Computed values

formula & case & functional & remark & result \\
\hline
free-standing (010) slab of polar orthorhombic (Pca21) ZrO$_2$ with 6 cation layers & P ∥ c, 4 H$_2$O(ads) per face, 27 Å² cell & r2SCAN+rVV10 & not checked against measurements; some molecules are loosely bound and turn easily; sensitive to the arrangement of H; the k-mesh can miss a band edge & ionization energy (IE) on the side with the higher vacuum energy 7.75 eV; ionization potential (IP) at the face with the lower vacuum level 6.29 eV; electron affinity (EA) at the higher-vacuum-level face 3.30 eV; EA (lower-vacuum-level face) 1.84 eV; calculated band gap E$_g$ (counting any surface states) 4.45 eV \\
wurtzite ZnO (11-20) slab model (space group P63mc, 10 cation layers, no substrate) & adsorbate density 1 HF/29 Å² on each face & one-shot HSE06 on r2SCAN+rVV10 orbitals and geometries & this method missed its lab check; sensitive to the arrangement of H; the k-mesh can miss a band edge & ionisation energy I from bulk E$_v$ (mean of top and bottom faces) 8.18 eV \\
free-standing (101) slab of polar orthorhombic (Pca21) HfO$_2$ with 8 cation layers & polar axis along c, under +1.5% biaxial strain, 1 OH⁻ adsorbed on the positive surface and 1 H⁺ on the negative surface per 37 Å² cell & r2SCAN+rVV10 & not checked against measurements; sensitive to the arrangement of H; the k-mesh can miss a band edge & ionisation energy of the positively polarised face 6.93 eV; ionisation potential at the negatively polarised face 5.29 eV; electron affinity (EA) on the face with positive polarisation charge 3.30 eV; E$_{vac}$ − E$_{CBM}$ at the negative polar face 1.66 eV; calculated band gap E$_g$ (counting any surface states) 3.63 eV \\
slab model of the monoclinic Hf$_{0.5}$Zr$_{0.5}$O$_2$ (-111) surface (P21/c, free-standing, 5 cation layers) & alternating Hf/Zr planes, 1 extra O in peroxide form per face per 44 Å² cell & r2SCAN+rVV10 & the same calculation in HSE06 missed its lab check; the k-mesh can miss a band edge & E$_{vac}$ − E$_{VBM}$(bulk) on the side with the higher vacuum level 7.42 eV; ionisation energy I from bulk E$_v$ at the face with lower E$_{vac}$ 7.40 eV \\
(001)-oriented freestanding β-Ga$_2$O$_3$ (C2/m) film 6 cation layers thick & Miller indices referred to a 12.2 × 3.0 × 5.8 Å cell, 2×1 surface cell, 2 H$_2$O adsorbed per 37 Å² cell on each surface & one-shot HSE06 on r2SCAN+rVV10 orbitals and geometries & not checked against measurements; sensitive to the arrangement of H; the k-mesh can miss a band edge & ionisation potential averaged over the two faces 7.92 eV; mean electron affinity of the two faces 3.48 eV; calculated band gap E$_g$ (counting any surface states) 4.44 eV \\
free-standing (001) slab of polar orthorhombic (Pca21) HfO$_2$ with 6 cation layers & c-axis polarization, 1×2 cell (52 Å²) containing 1 O vacancy and 2 La in place of Hf, the dopants in the outermost cation plane on the P+ side, with 2 OH⁻ adsorbed on P+ and 2 H⁺ on P− & r2SCAN+rVV10 & not checked against measurements; sensitive to the arrangement of H; the k-mesh can miss a band edge & ionisation energy of the positively polarised face 6.10 eV; ionisation potential at the negatively polarised face 5.37 eV; electron affinity (EA) on the face with positive polarisation charge 2.38 eV; E$_{vac}$ − E$_{CBM}$ at the negative polar face 1.65 eV; calculated band gap E$_g$ (counting any surface states) 3.72 eV \\
a free-standing (01-12) film of 8 cation layers cut from α (corundum, R-3c) Al2O3 & indexed on a 4.8 × 4.8 × 13.0 Å cell, with 1 × (O replaced by 2 F) on each face per 24 Å² cell & r2SCAN+rVV10 & not checked against measurements; the k-mesh can miss a band edge & ionisation potential averaged over the two faces 9.39 eV; mean electron affinity of the two faces 3.58 eV; calculated band gap E$_g$ (counting any surface states) 5.81 eV \\
isolated TiO$_2$(101) slab of 4 cation layers cleaved from bulk anatase (I41/amd) & 2×1 cell, with 2 × (O replaced by 2 F) on each face per 39 Å² cell & r2SCAN+rVV10 & not checked against measurements; the k-mesh can miss a band edge & ionisation potential averaged over the two faces 9.60 eV; mean electron affinity of the two faces 6.76 eV; calculated band gap E$_g$ (counting any surface states) 2.85 eV \\